Calculated properties

Task: estimate the r2SCAN+rVV10 result for a loss peak (mostly the antisymmetric C-H stretch of CH3 bonded to Si) in the infrared difference spectrum (after less before, reacting groups only, field normal to the surface, 20 cm-1 line width) of the step O-H* + HfCl4 → O-HfCl3* + HCl on α-cristobalite SiO2(101) with a trimethylsiloxy grafting density of 2.4 nm⁻² and 2.4 OH groups per nm² (computational cell 1.6 nm² in area) (remark: such values missed their lab check in r2SCAN+rVV10; one of several forms of this termination; the product may have lower forms).
Answer: harmonic wavenumber 3098 cm-1

Task: estimate the DFT-PBEsol result for the band of the Ge-Si stretch of SiH3 bonded to Ge (one mode per cell) at the reacting site after the step Si2H6(g) → SiH3* + SiH3* (at neighbouring atoms of two dimers in one row (bare Si and bare Ge)) on Si (001) (2×1 phase, H-capped elsewhere) (computational cell 2.4 nm² in area) (remark: the product may have lower forms; less sure, as it couples to atoms that were held).
Answer: harmonic wavenumber 341 cm-1